Task: estimate the GGA-PBEsol result for the Zn_Al defect (next to 8 Al and 4 V) in orthorhombic VAl2 (Fddd) (1 in every 32 substituted) (remark: doubtful: it relaxed to a cell whose proportions differ from the given one's by over 8%).
Answer: substitution energy 0.1 eV

Task: estimate the GGA-PBEsol result for the In_Hg defect in tetragonal HgZnS2 (P-4m2) (1 in every 8 substituted) (remark: doubtful).
Answer: substitution energy -0.1 eV

Task: estimate the r²SCAN result for Ti substituting for V in TaNb2VN4 (P-6m2) (1 in 4).
Answer: substitution energy -0.9 eV

Q: What does MACE-MPA-0 (machine-learned potential) give for the Cd_Ga defect in rhombohedral Ba2PtPdGa6 (R-3m) (1 in every 18 substituted)?
A: The substitution energy is 0.3 eV.

Task: estimate the LDA result for F substituting for O (2-fold site) in PdHgRh2O6 (Cmmm) (1 in 18) (remark: doubtful: it includes the strain energy of another functional's geometry).
Answer: substitution energy -1.1 eV

Task: estimate the HSE result for the Cu_Cd defect (site 2 of 3) in trigonal MgCd7O8 (P3m1) (1 in every 21 substituted) (remark: doubtful: it includes the strain energy of another functional's geometry).
Answer: substitution energy 1.5 eV

Q: What does MACE-MPA-0 (machine-learned potential) give for the Zn_In defect in rhombohedral AuAg3In (R3m) (1 in every 7 substituted)?
A: The substitution energy is -0.3 eV.

Task: estimate the LDA result for the Mn_Ir defect (site 1 of 2) in orthorhombic TaIr (Pmma) (1 in every 12 substituted) (remark: doubtful: it includes the strain energy of another functional's geometry).
Answer: substitution energy 1.7 eV

Task: estimate the GGA-PBEsol result for Ni substituting for Au in PtAu2Zn (P4/mmm) (1 in 16).
Answer: substitution energy 0.1 eV

Task: estimate the LDA result for the In_Sn defect (site 1 of 4) in trigonal Au3CuSn4 (P-3m1) (1 in every 24 substituted) (remark: doubtful: it includes the strain energy of another functional's geometry).
Answer: substitution energy -0.1 eV

Q: What does r²SCAN+SOC give for the Ru_Nb defect in WC-type NbN (P-6m2) (1 in every 18 substituted)?
A: The substitution energy is 3.8 eV.

Q: What does SCAN give for the Se_As defect in trigonal Bi4As2S3 (P-3m1) (1 in every 8 substituted) (remark: doubtful: it includes the strain energy of another functional's geometry)?
A: The substitution energy is -0.5 eV.

Q: What does r²SCAN give for the Al_Si defect in orthorhombic MoIrSi (Pnma) (1 in every 8 substituted)?
A: The substitution energy is 0.7 eV.

Q: What does GGA-PBEsol give for the N_S defect (site 2 of 3) in trigonal Pb6S5Se (P-3m1) (1 in every 15 substituted)?
A: The substitution energy is 3.5 eV.

Task: estimate the rMS-RPBEl result for the Hf_Ti defect (next to 4 Co, 4 Mo and 6 Ti) in tetragonal Ti4MoCo3 (P4/mmm) (1 in every 16 substituted) (remark: doubtful: it includes the strain energy of another functional's geometry).
Answer: substitution energy 0.3 eV

Q: What does r²SCAN give for the As_S defect (site 2 of 2) in a sheet of ZrS2I2 (1 in every 12 substituted)?
A: The substitution energy is 1.5 eV.